Calculated properties

Calculations on SnBi2ZrO6 [R3] (+3% shear strain between [0001] and [1-100]) with MACE-MPA-0 (machine-learned potential) yield an E_strain of 0.755 meV per atom and a stress in shear of 0.508 GPa.
With vdW-DF2, we obtain for Ca3GeO5 [P-43m] ((001) in-plane biaxial strain of -0.5%) an E_strain of 0.205 meV per atom and an avg. in-plane stress (+ = tension) of -0.400 GPa.
With r²SCAN+D3(BJ), we obtain for Zr3PtS6Se2 [P3m1] (under biaxial strain of -4.5% in the (0001) plane, other dimensions fixed) an E_strain of 56.48 meV per atom and an avg. in-plane stress (+ = tension) of -9.539 GPa.
With PET-OMat-S (machine-learned potential), we obtain for CrNi3 [Pmmm] ((001) in-plane biaxial strain of +1.5%) an E_strain of 6.309 meV per atom and an avg. in-plane stress (+ = tension) of 6.137 GPa.
With MACE-MPA-0 (machine-learned potential), we obtain for Ba2PdNiSb2 [P-6m2] (+2.4% biaxial strain in the (0001) plane, other dimensions held) an E_strain of 14.65 meV per atom and an avg. in-plane stress (+ = tension) of 3.091 GPa.
With SevenNet-l3i5 (machine-learned potential), we obtain for Ta12RhAuSb2 [Pmm2] (under biaxial strain of +1.6% in the (001) plane, other dimensions fixed) an E_strain of 12.42 meV per atom and an avg. in-plane stress (+ = tension) of 6.601 GPa.
With r²SCAN+D3(BJ), we obtain for C4Cl4S3 [P-1] ((001) in-plane biaxial strain of +1.5%) an E_strain of 0.616 meV per atom and an avg. in-plane stress (+ = tension) of 0.314 GPa.
With DFT-HSE06, we obtain for 2H-germanium ((11-20) in-plane biaxial strain of +4.5%) an E_strain of 46.93 meV per atom and an avg. in-plane stress (+ = tension) of 6.568 GPa.